First-principles data

[r2SCAN] MoC [P-6m2], Pd on Mo's site (remark: not checked against measurements): defect formation energy of dissolved Pd, chemical potentials fixed by bulk Pd and bulk Mo = 3.30 eV